{"formula": "the reaction cyclo[C(CH2CH3)(O)CHCHCHCHCH]* → PhEt* + O* on Ru(0001)", "case": "PhEt: ethylbenzene", "xc": "RPBE//rev-vdW-DF2", "remark": "not checked against measurements", "reaction energy (each species adsorbed separately) [eV]": -1.20}